DFT results

When a rearranged form of amorphous Si3N4 with NH2 and NH, after adsorbing 3.4 HF per nm² (1.16 nm² cell) is calculated with r2SCAN+rVV10 (remark: a rebuilt layer, which a real surface needn't reach; from a provisional projection; one patch of a glass that a learned potential made; the starting surface has a lower form), the mean Si–N back-bond ICOHP on the unmodified surface (bonds that stay intact, surface Si later lifted and bonded to 1 added F) is -8.01 eV and the bond-averaged ICOHP after modification between a lifted surface Si bound to 1 added F and the N neighbours to which it is still back-bonded is -8.13 eV.